When Ti<sub>4</sub>ZnN<sub>2</sub> (R-3m, #166) (partner: Cu(111)) is calculated with r2SCAN+rVV10, the work of adhesion to Cu(111) by r2SCAN+rVV10 is 4.17 J/m².